Simulation summary

According to r2SCAN meta-GGA, the (1 1 0) face of SnGeO4 (Cmmm, #65) has a surface energy of 1.29 J/m². At the r2SCAN meta-GGA level, the (0 1 0) face of CdZn4Se4S (Imm2, #44) shows a surface energy of 0.40 J/m². At the r2SCAN meta-GGA level, the (1 1 1) face of Mo3B2 (P4/mbm, #127) shows a surface energy of 3.08 J/m². According to r2SCAN meta-GGA, the (01-12) face of Zn3Al2S6 (R3, #146) has a surface energy of 0.72 J/m². According to r2SCAN meta-GGA, the (0 1 0) face of beta-Zn2V2O7 has a surface energy of 0.66 J/m². According to r2SCAN+rVV10, the (2 0 -1) face of β-TeI has a surface energy of 0.13 J/m². According to r2SCAN+rVV10, the (1 0 0) face of Cd2Sn2Sb3P (C2, #5) has a surface energy of 0.58 J/m². At the r2SCAN meta-GGA level, the (0 0 1) face of SrCa2Ti2O7 (I4/mmm, #139) shows a surface energy of 1.10 J/m². At the r2SCAN meta-GGA level, the (11-21) surface of Fe7Co2 (P-3m1) shows a surface energy of 2.79 J/m². According to r2SCAN meta-GGA, the (10-11) face of Li5PS (P6_3/mmc, #194) has a surface energy of 0.64 J/m². According to r2SCAN meta-GGA, the (0 1 3) face of CdCr2SeS3 (Imm2, #44) (remark: may be polar) has a surface energy of 0.82 J/m². At the r2SCAN+rVV10 level, the (1 0 2) face of defect chalcopyrite HgIn2Se4 shows a surface energy of 0.56 J/m². At the r2SCAN meta-GGA level, the (1 1 -2) face of Fe13Ge2 (P-1, #2) shows a surface energy of 2.15 J/m². According to r2SCAN+rVV10, the (110) surface of Sn5Se6 (C2/m) has a surface energy of 0.30 J/m². At the r2SCAN+rVV10 level, the (1 0 1) face of LiZn2InSe4 (I-42m, #121) shows a surface energy of 0.60 J/m². At the r2SCAN meta-GGA level, the (11-20) face of Ba3Ta4O12 (P-6m2, #187) shows a surface energy of 0.99 J/m².